First-principles data

With HSE06-D3(BJ) on r²SCAN+rVV10 geometries, we obtain for a bilayer of GaSe-type Ga2SeTe (Se-Ga-Ga-Te from the bottom) on GaSe-type Ga2SeTe (Te-Ga-Ga-Se from the bottom) midway between AbbA BccB and AbbA CaaC stacking (sites lettered from the bottom, anions in capitals) (remark: not checked against measurements; sensitive to the layer spacing, which this method didn't relax) a total energy relative to the AbbA BccB-stacked bilayer of 26.57 meV per unit cell.
With hybrid DFT (HSE06), we obtain for a complex of a missing Ga atom and a Mn-for-Ga substitution in wurtzite gallium nitride (P6_3mc) (charge -3, spin 2, about Cs symmetry, nucleus: Ga with 4 N at 1.92 to 1.96 Å, 3.19 Å from the atom with the most spin, mean of 2 alike) (remark: may be spin-contaminated; the isotropic part lacks core polarization) a ⁶⁹Ga isotropic hyperfine coupling of 8.97 MHz and an anisotropic part (A∥ − a_iso)/2 of the ⁶⁹Ga hyperfine interaction of 0.66 MHz.
With r²SCAN+rVV10, we obtain for NH/m-HfO2(-111) (clean surface) (coverage 0.76 per nm², intact) a q_ads (Bader, net) of -0.40 e, a shift in the local vacuum level above the surface upon adsorption of -0.27 eV and an adsorbate spin magnetic moment from Hirshfeld partitioning (absolute value) of 0.00 μ_B.
Calculations on an O atom (bonded to 1 In and 3 Zn; 3.67 Å from the defect) at an O vacancy (charge +2; the missing O was bonded to 2 Ga and 2 Zn; nearest metals Ga at 2.1 Å, Zn at 2.2 Å, Zn at 2.3 Å, Ga at 2.4 Å and In at 3.4 Å) in amorphous InGaZnO4 quenched at 3 K/ps with DFT (r2SCAN) (remark: such values missed their lab check; a learned potential made the glass) yield a NQCC C_Q for ¹⁷O of 1.15 MHz and an electric field gradient asymmetry parameter of 0.82.
Calculations on a PtSSe (Se-Pt-S from the bottom) on PtSe2 bilayer in AbC AbC stacking (sites lettered from the bottom, anions in capitals, strained to a common lattice) with rev-vdW-DF2 (remark: not checked against measurements) yield an electrostatic potential step Δφ across the slab (vacuum above minus below) of -682.6 mV, a rigid-layer shear (C) mode frequency of 23.9 1/cm and a rigid-layer compressional mode frequency of 24.0 1/cm.
With hybrid DFT (HSE06), we obtain for a Mo-for-Al substitution in wurtzite aluminum nitride (charge +1, spin 1, about C3v symmetry, nucleus: N with 3 Al at 1.90 to 1.92 Å and 1 Mo at 1.96 Å, 1.96 Å from the atom with the most spin, mean of 3 alike) a local p-channel spin population (PAW-sphere projection) of 0.019 electrons.
Calculations on Si-Ge bond oxidation in an aqueous medium with ClO⁻ as the oxidant (SiGe represented by a SiH(OH)2-GeH3 cluster) (3 further explicit waters, etchant at 1 mol/L, multistep oxidation) with r²SCAN-D4/SMD//B3LYP-D4 (remark: this method missed its lab check; only the oxidant's O transfer was searched, and its Cl transfer may be much faster; ωB97M-V's barriers for Ge and SiGe are far above those from measured etch rates) yield a Gibbs free energy barrier at 25 °C (largest rise from the reactants or any preceding minimum) of 29.7 kJ mol⁻¹ and a log10 of the Eyring rate constant per bond (s⁻¹) at 25 °C and 1 M etchant of 7.6.
With DFT (r2SCAN), we obtain for a single Br atom inserted into amorphous WN (in one cell, at the most stable site, with nearby atoms W 2.55, W 2.58, W 2.58, N 2.63, N 2.71, N 2.81, N 2.81, W 3.02, W 3.21, W 3.22 Å away) (remark: a most stable site has a host atom moved to another place, and a lower one may have been missed; a learned potential made the glass) an atoms-in-molecules (AIM) net charge on the Br atom of -0.43 e, an approximate partial molar volume of bromine (per atom) of 17.0 Å³ and a maximum host-atom displacement (N atom) of 1.81 angstrom.
Calculations on a Sn-for-Si substitution in dinickel silicide (Ni2Si) (Pnma) with PBEsol on r²SCAN geometries (remark: not checked against measurements) yield a solution energy of Sn relative to bulk Sn and bulk Si of 1.91 eV.
Calculations on the band of the bend of OH bonded to Hf and Si (2 modes per cell) at the reacting site after the step O-H* + HfCl4 → O-HfCl3* + HCl on Si(111), with one OH on each top Si atom (1.2 nm² cell) with r²SCAN+rVV10 (remark: not checked against measurements; an idealized termination; the product may have lower forms) yield an infrared band strength per cell for out-of-plane polarisation of 150 km/mol.
Calculations on an intermediate of the gas-phase silylation IrCl(CO)3 + SiH2Cl2 → Ir(SiHCl2)(CO)3 + HCl (singlet, whose only reacting bonds are the old Ir-Cl and the new Ir-Si) with PBE0-D3(BJ)//ωB97X-D3(BJ) (remark: not checked against measurements) yield a H − H(separated reactants) at 298 K of -74.1 kJ mol⁻¹.
Calculations on an O atom (bonded to 3 Ga at 1.86 to 1.90 Å) in amorphous oxide of Ga and Zn in the atomic ratio 5:1 (defect-free, quenched sample 8) with HSE06 on r²SCAN geometries (remark: such values missed their lab check; a learned potential made the glass) yield a NQCC C_Q for ¹⁷O of 5.94 MHz.
With hybrid DFT (HSE06), we obtain for Al on Ge's site next to Si on Ge's site in α-quartz GeO2 (P3121) (charge 0, spin 1/2, about C1 symmetry, nucleus: Ge with 4 O at 1.73 to 1.75 Å, 3.72 Å from the atom with the most spin) (remark: HSE06, which gave the structure, may spread the hole too far; the isotropic part lacks core polarization) a smallest-magnitude principal value of the ⁷³Ge hyperfine tensor of 0.60 MHz, an intermediate-magnitude principal value of the ⁷³Ge hyperfine tensor of 0.74 MHz and a germanium-73 hyperfine interaction along the principal axis of strongest coupling of 0.76 MHz.
Calculations on ZrO2 (polar orthorhombic Pca2₁) doped with Sc on 12.5% of the cation sublattice and charge-balanced by vacancies on 3.12% of O sites ((001) film at +2% biaxial strain, one quasi-random Zr28Sc4O62 cell) with DFT (LDA) (remark: not checked against measurements; the polar phase is strongly distorted) yield a lattice constant a of 5.251 angstrom, a lattice parameter b of 5.125 angstrom and a unit-cell parameter c of 4.992 angstrom.
With DD-PBE0 on HSE06 geometries, we obtain for a complex of a missing N atom and a S-for-N substitution in c-boron nitride (charge +1, spin 1/2, about Cs symmetry, nucleus: B with 3 N at 1.54 to 1.66 Å and 1 B at 2.00 Å, 2.71 Å from the atom with the most spin) (remark: a lower, rearranged state exists) a ¹¹B isotropic HFCC of 66.7 MHz, an A_dip(¹¹B) (A∥ = A_iso + 2A_dip) of 9.47 MHz, a nuclear quadrupole coupling constant of ¹¹B of 0.78 MHz and a ∫(ρ↑ − ρ↓) dV over the atom's Voronoi cell of 0.104 electrons.
Calculations on the band of the bend of OH bonded to La and Si (the 3rd highest in wavenumber of 3 such; one mode per cell) at the reacting site after the step La-O-H* + HfCl4 → La-O-HfCl3* + HCl (earlier: LaCp3 binds at O-H and loses Cp as CpH, then H2O replaces the grafted group's Cp with OH, releasing CpH (twice)) on α-cristobalite SiO2(101) surface with 4.9 single silanol groups per nm² (1.6 nm² cell) with rev-vdW-DF2 (remark: not checked against measurements; the product may have lower forms) yield an infrared band strength per cell for out-of-plane polarisation of 1.1 km/mol.
Calculations on one Se atom on a free-standing h-BN sheet, one layer thick, with a Stone–Wales bond-rotation defect (the relaxed defect's two sides differ, and one is called the upper) with rev-vdW-DF2 on r²SCAN+rVV10 geometries (remark: r2SCAN+rVV10 missed the one such barrier measured; bonds of the sheet break open; new bonds form within the sheet; a lower site may be missing; the atom heals the defect; the atom probably desorbs more easily than it passes; partly strain, at r2SCAN+rVV10's lattice constant) yield a permeation barrier from above, referenced to the landing site of 3.61 eV and a barrier for passage through the layer for an atom arriving from below, measured from where it lands of 3.61 eV.
With harmonic transition-state theory on r²SCAN+rVV10//rev-vdW-DF2, we obtain for cleavage of adsorbed Al(N,N'-dimethylacetamidinate) into adsorbed Al and adsorbed N,N'-dimethylacetamidinate on the Cu(111) facet (Me-amd: N,N'-dimethylacetamidinate) (remark: the same calculation in rev-vdW-DF2 missed its lab check on barriers; DFT didn't follow the whole path) a log10 kf(200 °C) in s⁻¹ of -4.4, a log10 kf(300 °C) in s⁻¹ of -1.7, a log10 kf(400 °C) in s⁻¹ of 0.2 and a 300 °C reverse rate constant per site at unit coverages, log10(k/s⁻¹) of 11.4.
Calculations on Nb/TaC(100) (single adatom, bare surface) with rev-vdW-DF2 (remark: the same calculation in r2SCAN+rVV10 missed its lab check on barriers) yield an Ea for hopping along the fast-diffusion direction of 0.176 eV.
Calculations on the reaction SiHCl3(g) → SiHCl2* + Cl* (dissociative adsorption; SiHCl2 goes to the Ge atom and Cl to the Sn atom) at neighbouring atoms of two dimers in one row (bare Ge and bare Sn) on H/Ge(001)-(2×1), H-covered everywhere but the reaction site (2.56 nm² cell) with r²SCAN+rVV10 yield a difference in zero-point energy between the transition state and the adsorbed state of -0.02 eV, a zero-point vibrational energy (ZPVE) correction to the TS energy, relative to the separated reactants of -0.01 eV, a zero-point vibrational contribution to ΔE_ads in the pre-reaction state of 0.01 eV and a ΔZPE of reaction (separated reactants → product) of 0.01 eV.
Calculations on interstitial Ar in α-MoO3 (Pnma) with hybrid DFT (HSE06) (remark: a lower state may be missing; the carriers may be the host's own; a charge may not be stable; a further charge may be stable; this method missed its lab check) yield a lowest stable defect charge state of -1 e.
With LAK on r²SCAN geometries, we obtain for a Zn atom (bonded to 4 O; 3.77 Å from the defect) (the higher in coupling of 2 such) at an O vacancy with one H 3.8 Å away (charge -1; as H on metal; the missing O was bonded to 2 Ga and 1 Zn; the metals nearest to the vacant site are Zn at 1.7 Å, Ga at 1.8 Å, Zn at 2.1 Å, Zn at 2.4 Å and Zn at 2.8 Å) in amorphous oxide of Ga and Zn in the atomic ratio 1:2 (remark: such values missed their lab check; a learned potential made the glass; metals trap two of the electrons, and in HSE06 such forms are almost never as stable as charge +1) a C_Q(⁶⁷Zn) of 36.6 MHz.
Calculations on the reaction CoCp(CO)2* → Co(cyclo[CCHCHCHCH])(CO)2* + H* on Co/Si-terminated CoSi(100) precovered with 2.6 N(CH3)2 per nm² (1.56 nm² cell) with RPBE//rev-vdW-DF2 yield a transition-state level on the energy profile, with the gas-phase reactant as zero of 0.72 eV and a transition-state energy relative to that on the clean surface, both referenced to the gas phase of 1.17 eV.
With r²SCAN+rVV10, we obtain for the reaction Ga(C2H5)3(g) → Ga(C2H5)2* + C2H5* (dissociative adsorption; Ga(C2H5)2 goes to the Sb atom and C2H5 to the In atom) at two bonded surface atoms (bare In and bare Sb) on InSb(110) clean surface (1.80 nm² cell) a net Bader charge of the reacting Sb atom at the saddle point of -0.62 e, a net Bader charge of the reacting In atom at the saddle point of 0.63 e, a net Bader charge of the reacting Ga atom at the saddle point of 1.07 e and a net Bader charge of the reacting C atom at the saddle point of -0.36 e.
With harmonic transition-state theory on r²SCAN+rVV10//rev-vdW-DF2, we obtain for the reaction MoH2Cp2* + O* → MoH2(cyclo[CCHCHCHCH])(Cp)* + OH* on Mo(110) precovered with 6.8 O per nm² (1.75 nm² cell) (remark: the same calculation in rev-vdW-DF2 missed its lab check on clean surfaces' barriers; an adsorbate's ring lies on the surface, and has nearly left its metal; may be too fast, as any rise to the separated fragments isn't counted) a base-10 logarithm of the per-site forward rate constant in s⁻¹ at 200 °C and unit coverages of -3.5, a base-10 logarithm of the per-site forward rate constant in s⁻¹ at 300 °C and unit coverages of -0.6 and a base-10 logarithm of the per-site forward rate constant in s⁻¹ at 400 °C and unit coverages of 1.5.
Calculations on a Br atom (in Br3Ti; bonded to Ti) of reacted TiBr4 (split into Br3Ti (on Ir and O) and Br (on Ir)) on Ir(111)-(2×2)-O (θ = 1/4, fcc sites) (coverage 0.98 per nm²) with PBEsol ΔSCF on r²SCAN+rVV10 geometries (remark: not checked against measurements; other products may be lower) yield a Br 3d5/2 BE shift (after adding the work function of the surface without adsorbates, reference: Br attached to Ti in TiBr4 vapor) of -2.25 eV.
Calculations on an adsorbed W monomer on N-modified Ru(0001) (¼ ML N) with r²SCAN+rVV10 (remark: this method missed its lab check on metal adatoms; the slab's magnetism may be an artefact; the added element's arrangement is assumed) yield an energy of adsorption from the free atom (negative for stable adsorption) of -6.152 eV.
Calculations on the Langmuir–Hinshelwood step Co(tmeda)(C2H5)Cl* + H* → Co(tmeda)Cl* + C2H6* on Co(0001) (tmeda: tetramethylethylenediamine) with optB88-vdW//rev-vdW-DF2 (remark: this method puts whole depositions too far uphill; a pose with a barely broken bond is lower) yield a ΔE_rxn (species adsorbed separately) of -0.96 eV.
With BEEF-vdW on rescaled rev-vdW-DF2 geometries, we obtain for C49-TiSi2(021), Si-terminated, with one Si at 5.1 Å depth replaced by Mg (axes a < c < b) (remark: the same calculation in rev-vdW-DF2 missed its lab check on pure metals; the real surface would probably be partly covered by its own adatoms) a substitutional formation energy E_form (Mg supplied by solid magnesium, Si removed to solid silicon) of 1.16 eV.
Calculations on O_i at the Si core of the vacancy-type Frank partial in silicon carbide (SiC) (P6_3mc) (4H polytype, Burgers vector 1/4[0001], line along ⟨11-20⟩, fault plane (0001), lowest core structure found, one defect per 12.3 Å of line) with dielectric-dependent r²SCAN hybrid on r²SCAN geometries (remark: the same calculation in r2SCAN missed its lab check in Si; the clean core has a lower form, which was corrected for) yield a dislocation binding energy of the defect with charge 0, positive if attractive of 5.80 eV.
Calculations on a surface S atom (bonded to 2 H and Zn; donating an H bond to Cl, donating an H bond to S; level with the adsorbate-free surface's top heavy atom) beside reacted HCl (split into Cl (on Zn) and H (on S)) on zinc-blende ZnS(110) with mixed molecular and dissociated H2S, one per top Zn, one third as SH and H (coverage 0.82 per nm²) with PBEsol ΔSCF on r²SCAN+rVV10 geometries (remark: its lab check passed, but had no case like this; the surface is metastable, as it has a lower form; other products may be lower) yield a BE(S 2p3/2) relative to E_vac of the surface prior to adsorption (single-line experimental calibration) of 168.53 eV and a S 2p3/2 core-level shift with respect to the substrate line of 2.06 eV.
Calculations on AlH(CH3) adsorbed on the (110) face of RhAl terminated by both aluminum and rhodium and already bearing 15.8 rhodium adatoms per square nanometer (1.01 nm² cell) with optB88-vdW//rev-vdW-DF2 (remark: the same calculation in rev-vdW-DF2 missed its lab check on clean surfaces; a bond is so stretched that an adsorbate may be little more than its pieces; a pose with a barely broken bond is lower; an adsorbed state may be short-lived) yield a ΔEf vs. Al(s) and CH4(g) of -1.98 eV and a change in adsorption energy relative to the clean surface (positive = weaker binding) of -0.58 eV.